[PET-OMat-S+D3(BJ) (machine-learned potential)] ordered InSbTe0.5S1.5Se (Pm): energy of formation = -0.28 eV per atom
[LDA (VWN)] BGa2P3 (P3m1), uniaxial strain ∥ [0001]: +2.4%: calculated band gap = 0.70 eV
[r2SCAN meta-GGA] ordered NaIn0.5Al0.5Se2 (I-4): static permittivity = 7.7
[r2SCAN meta-GGA] Ge3O9SiSn (C2): energy of formation = -1.91 eV per atom